Task: estimate the r2SCAN result for a neutral arsenic vacancy defect (VAs) (site 6 of 6) in ordered Ga$_{0.375}$Al$_{0.625}$As (Cm) (calculated in a cell of 32 atoms).
Answer: mean outward relaxation of the nearest neighbours around the defect -0.176 Å and largest displacement magnitude among host-lattice atoms 0.524 Å